First-principles data

Calculations on a (001)-oriented surface of tetragonal potassium tetrahydroborate (16.3 Å thick) with TASK yield an ionization energy of 7.10 eV.